Compound & Case & Theory & Remark & Result \\
\hline
gas-phase abstraction Ni(acac)2 + OH → Ni(CH3C(O)CHC(CH2)O)(acac) + H2O & acac: acetylacetonate & ωB97M-V//ωB97X-D3(BJ) & this method missed its lab check on activation energies; a ground state's spin is unsure & activation enthalpy at 298 K (from separated reactants, quartet path) -7.9 kJ/mol \\
gas-phase reaction SiHMe(OEt)2 + H2O → SiH(OH)(OEt)2 + CH4 & - & ωB97M-V//PBE0-D3(BJ) & not checked against measurements; the barrier from the reactants' complex may be much higher & activation enthalpy at 298 K (one step, from separated reactants) 162.6 kJ/mol; Gibbs energy of activation at 298 K and 1 bar (one step, from separated reactants) 215 kJ/mol; Gibbs energy of activation at 500 K and 1 bar (one step, from separated reactants) 251 kJ/mol; Gibbs energy of activation at 700 K and 1 bar (one step, from separated reactants) 286 kJ/mol \\